Simulation summary

Compound, Symmetry, System, Theory, Remark, Result
Si-terminated Mo3Si(110) slab with one Br atom substituted for Si in its uppermost atomic plane, -, relaxed Br position: off-site, rev-vdW-DF2, -, height of Br above the clean surface's top atoms 1.31 Å; displacement of Br from the lattice site 1.62 Å; distance from Br to the nearest Mo 2.63 Å; Bader charge of Br -0.50 e; largest displacement of a host atom 0.13 Å
"Si(100)-(2×1), with one Cl on each dimer atom", -, "etch step (*Si)2(*SiCl)Si• + CHF3(g) → (*Si)2(*SiCl)SiF + CHF2(g) (the dangling bond taking F from CHF3), 1.18 nm² cell", RPBE//r2SCAN+rVV10, r2SCAN+rVV10 missed its lab check on barriers; semilocal DFT tends to lower or remove radicals' barriers, "activation barrier (from the adsorbed state) 0.92 eV; transition-state energy (relative to the separated reactants) 1.03 eV; reverse barrier (from the adsorbed products) 1.16 eV; overall barrier (largest rise from any state to a later one, desorption included) 1.03 eV"
elementary step NH2* → NH* + H* on the Si-terminated (210) surface of TiSi (cell with b < c < a), -, -, harmonic transition-state theory on optB88-vdW//rev-vdW-DF2, the same calculation in rev-vdW-DF2 missed its lab check on barriers, "log10 of the forward rate constant in s⁻¹ (200 °C) 5.2; log10 of the forward rate constant in s⁻¹ (300 °C) 6.5; log10 of the forward rate constant in s⁻¹ (400 °C) 7.5; log10 of the backward rate constant in s⁻¹ (300 °C, per site at unit coverages) 1.3"
wurtzite GaN, -, "Ga vacancy, charge -1, spin 1, about Cs symmetry, nucleus: Ga with 4 N at 1.92 to 1.95 Å, 1.93 Å from the atom with the most spin, mean of 2 alike", PBEsol on HSE06 geometries, the isotropic part lacks core polarization, isotropic ⁶⁹Ga hyperfine coupling a -39.2 MHz; axial ⁶⁹Ga hyperfine coupling b (A∥ = a + 2b) 1.55 MHz
gas-phase reaction H2O + Si(NH2)4 → NH3 + Si(OH)(NH2)3, -, second reactant: a molecular model of an amino group; surface modeled: silicon nitride, r2SCAN-D4//ωB97X-D3(BJ), not checked against measurements, reaction enthalpy at 298 K -46.7 kJ/mol
PdAl, "P213, #198", "atomic site-swapping disorder, degree of long-range order η = 0.00, 1 for perfect order, 0 for a random alloy", PBEsol, "the lattice partly rebuilt itself on relaxing; a cell changed shape, which a film might not allow", "root-mean-square displacement of the atoms from their lattice sites 1.25 Å; largest principal strain against the perfect crystal at equal volume (in any cell, uncertain by up to 2 points) 18.5 %"
Ga-O bond breaking by HCl(aq) in Ga2O3 modeled as a Ga(OH)F(H2O)-OGa(OH)2(H2O) cluster, -, "3 additional explicit water molecules, 1 M preassociated etchant, incoming ligand binds to the metal first", ωB97M-V/SMD//B3LYP-D4, "this method missed its lab check; the metal has fewer neighbors than in many solids, so may react far more easily than its film; the metal may hold too few waters; ωB97M-V's barriers on metals are below measured ones; forms with a further bridge, which can be much lower, were left out", "Gibbs energy barrier at 25 °C (largest rise from the reactants or any minimum reached first) 40.8 kJ/mol; log10 of the Eyring rate per bond in s⁻¹ (25 °C, 1 mol/L of preassociated etchant) 5.6"
"OH-terminated m-HfO2(-111) (terminal OH: 2.3 nm⁻², bridging OH: 2.3 nm⁻²)", -, "surface O atom (bonded to 2 Hf; 0.7 Å below the adsorbate-free surface's top heavy atom) beside the adsorbed product of the step O-H* + (O)2Hf(NEtMe)2* → (O)3Hf(NEtMe)* + HNEtMe (earlier: Hf(NEtMe)4 binds at O-H and loses NEtMe as HNEtMe, then the grafted group loses NEtMe as HNEtMe to another O-H), at a coverage of 0.76/nm²", r2SCAN+rVV10, the product may have lower forms, shortest bond length O-Hf 1.93 Å; longest bond length O-Hf 1.99 Å
zinc-blende AlAs, -, "Cl replacing As, charge state +2, free-carrier scattering neglected, defect concentration 1 × 10²⁰ cm⁻³", r2SCAN + T-matrix and Boltzmann transport, "this method missed its lab check on dopants that give free carriers; the defect's scattering is probably a little low; rough, as an atom is too loosely held to be harmonic", lattice thermal conductivity at 300 K (free paths limited by boundaries to 20 nm) 7.07 W/(m K); lattice thermal conductivity at 300 K (free paths limited by boundaries to 100 nm) 14.8 W/(m K); lattice thermal conductivity at 300 K (free paths limited by boundaries to 1000 nm) 22.1 W/(m K)
"WSe2 (4 ML, layer sequence AbA BcB CbC BcB)", -, "atomic planes listed from the bottom, A/B/C for anions and a/b/c for cations", r2SCAN+rVV10, not checked against measurements, interlayer binding energy (per interface) 22.25 meV/Å²; electrostatic potential step (vacuum above minus below) -48.5 mV; out-of-plane 2D polarization (positive upward) -0.429 pC/m
the reaction Si2H6* → 2 SiH3* on Si-terminated CoSi2(111) precovered with 16.1 Si per nm², -, 1.12 nm² cell, optB88-vdW//rev-vdW-DF2, the same calculation in rev-vdW-DF2 missed its lab check on clean surfaces' barriers, "activation barrier from the adsorbed reactant 1.14 eV; reverse activation barrier from the separately adsorbed products 2.31 eV; energy of the transition state relative to the gas-phase reactant 0.72 eV; energy of the transition state less that on the clean surface, both relative to the gas 0.28 eV"
bare Mo(110) versus amorphous Si3N4 with surface densities of 4.3 nm⁻² NH2 and 4.3 nm⁻² NH, -, "initial uptake of MoO2Cl2 after the inhibitor trichloro(propyl)silane (100 Pa; a full layer wherever it stays), P_prec = 10 Pa", transition-state theory on optB88-vdW//r2SCAN+rVV10 (no better than guessing on published processes), "r2SCAN+rVV10 missed its lab check on sticking probabilities; first steps on ideal surfaces, not a film's selectivity; one patch of a glass that a learned potential made; the limits are for a further step that takes 1 s or no time; the slab has a lower form; this approach missed its lab check on selectivity; uptake on Mo(110) may be too high; uptake on Si3N4 is rough", lower limit of log10 of the uptake rate on Mo(110) over that on Si3N4 (250 °C) 3.2; lower limit of log10 of the uptake rate on Mo(110) over that on Si3N4 (400 °C) -0.7; upper limit of log10 of the uptake rate on Mo(110) over that on Si3N4 (250 °C) 9.1; upper limit of log10 of the uptake rate on Mo(110) over that on Si3N4 (400 °C) 8.0